Computed values

r²SCAN on HSE06 geometries run on wurtzite GaN (P63mc), vacancy of N, charge 0, spin 1/2, about Cs symmetry, nucleus: Ga with 3 N at 1.95 to 2.00 Å, 3.16 Å from the atom with the most spin, mean of 2 alike finished: nuclear quadrupole coupling constant (NQCC) of gallium-69 = 24.4 MHz, atomic spin population (Voronoi partitioning) = 0.140 electrons
PBEsol on HSE06 geometries run on InGaZnO4 (P2/m), Pt on Ga's site, Ga and Zn ordered in rows, charge +2, spin 1/2, about C1 symmetry, nucleus: Ga with 5 O at 1.85 to 2.17 Å, 3.42 Å from the atom with the most spin finished: nuclear quadrupole coupling constant (NQCC) of gallium-69 = 20.7 MHz, atomic spin population (Voronoi partitioning) = 0.009 electrons
DD-PBE0 on HSE06 geometries run on β-Ga₂O₃, Zn on the Ga site, charge +1, spin 1, on the Ga site with 4 O at a mean 1.84 Å, about Cs symmetry, nucleus: Ga with 4 O at 1.82 to 1.87 Å, 3.23 Å from the atom with the most spin finished: nuclear quadrupole coupling constant (NQCC) of gallium-69 = -23.1 MHz, atomic spin population (Voronoi partitioning) = -0.005 electrons